Q: What does HSE give for CoGeOS [P2$_1$/m, no. 11]?
A: The calculated E$_g$ (direct) is 1.22 eV.